When ThZr(CN2)N2 in R3m is calculated with r²SCAN, the energy relative to competing phases is 20 meV per atom.
We ran r2SCAN+rVV10 on monoclinic Rb2Hg3Sn2F12 in C2/m, monoclinic and found that its mean atomic volume is 16.9 Å³ per atom.
When trigonal CaBe2N2 in P-3m1, trigonal (temperature: 300, carriers: holes, doping: 19) is calculated with derived from HSE06 and from r2SCAN's bands with HSE06's correction to the gap (with spin-orbit coupling), the calculated electronic band gap Eg with SOC included is 3.08 eV.
When rhombohedral KBi2InO6 in R3, rhombohedral is calculated with r²SCAN, the static εr is 20.0.
When rhombohedral Rb2(N3)Br in R-3m, rhombohedral is calculated with r²SCAN, the highest Γ-point phonon frequency without LO–TO splitting is 2144 1/cm, the dS/dΩ of the strongest Raman line within 120–400 cm⁻¹ is 0.0 10⁻⁹ per cm and steradian and the differential Raman cross-section per unit volume summed over all non-LO lines between 120 and 400 cm⁻¹ is 0.0 10⁻⁹ per cm and steradian.
We ran rev-vdW-DF2 on YSBr in Pmmn and found that its mean atomic volume is 29.4 Å³ per atom.
When Lu2(NO2)Cl5 in Cm is calculated with rev-vdW-DF2, the E_form is -1.89 eV/atom.
When orthorhombic Y2B3C2 in Cmmm, orthorhombic is calculated with r2SCAN+rVV10, the E_form is -0.62 eV/atom.